formula  space group  case  method  remark  result
BiSb₃STe₅  R3m  -  rVV10  -  E_f -0.16 eV atom⁻¹
ZrAsSe  C2/m  -  rSCAN  -  mean density of states in a window of roughly ±0.4 eV centred on EF 0.189 states/eV per atom
ZrRh₂Pd  P4/mmm  -  GGA-PBEsol  -  room-temperature resistivity 13.3 μΩ·cm
FrK₂F₃  P3̄m1  -  LAK  -  effective mass of electrons 0.40 m₀
YTaAs  I4/mmm  -  HSE  -  Hill shear modulus 73.14 GPa; E_Hill 184.3 GPa; elastic stiffness c11 191.6 GPa; elastic stiffness c12 135.1 GPa; elastic stiffness c13 67.31 GPa; elastic stiffness c33 230.7 GPa
Hf3ZrB4  Cm  -  MACE-MPA-0 (machine-learned potential)  -  volume 12.9 Å3/atom
KGaS₃  Cmc2₁  -  r²SCAN  -  effective mass of electrons 0.42 m₀
scandium(III) iodide  R3̄  biaxial ε∥ = -1.5%, (0001) plane  HSE06+D3  without LO-TO splitting  maximum zone-center phonon frequency (no LO-TO splitting) 267 cm-1
chalcopyrite-type zinc tin diphosphide  -  -0.8% uniaxial strain parallel to [001]  PET-OMat-S (machine-learned potential)  without LO-TO splitting  maximum zone-center phonon frequency (no LO-TO splitting) 344 cm-1
AgCu₇  P4/mmm  -  SevenNet-l3i5 (machine-learned potential)  -  volume 12.6 Å3/atom
dibismuth tritelluride  R3m  -  DFT-LDA  doubtful: it includes the strain energy of another functional's geometry  total-energy difference E − E_R3̄m 17.16 meV atom⁻¹
Ga₂AlAsTe₃  Cm  -  PET-OMAD-S (machine-learned potential)  -  B0 38 GPa
CdAlSbTe  R3m  -  mBEEF  -  volume 32.0 Å3/atom
stannite-type Cu₂CoGeSe₄  -  -  SCAN+rVV10  doubtful: it includes the strain energy of another functional's geometry  E_f -0.27 eV atom⁻¹
TaVMoS₆  P3m1  -  HSE06+D3(BJ)  -  theoretical band gap Eg 0.00 eV
Ti3Co4Zn  R-3m  -  r²SCAN  -  E_f -0.38 eV atom⁻¹
Cd₃ZnSe₄  R3m  -  PBE0+SOC  -  theoretical band gap Eg 2.04 eV
HfTiLi₂  P4mm  -  HSE12s  -  mean density of states in a window of roughly ±0.2 eV centred on EF 0.520 states/eV per atom; mean Fermi speed 3.565 10⁵ m/s
CuInTe2  I-42d  +1.8% shear strain between [110] and [001]  r²SCAN  -  strain-induced change in total energy 0.916 meV atom⁻¹; shear stress 0.539 GPa
CaFeOS  P21  -  r²SCAN  -  magnetic moment 0.00 μB/atom
Sc3InN4  Pmmm  -  HSE  -  theoretical band gap Eg 1.78 eV
MgHgZnCdTe₄  Cm  biaxial ε∥ = -3%, (010) plane  GAM  without LO-TO splitting  maximum zone-center phonon frequency (no LO-TO splitting) 228 cm-1
Li2ScBiTe4  P2/m  on the lattice of Li2YBiTe4  WC  -  theoretical band gap Eg 1.18 eV
Ge3Si  P-4m2  -  DFT-LDA  doubtful: the gap is so narrow that the bands may be crossed or inverted  theoretical band gap Eg 0.14 eV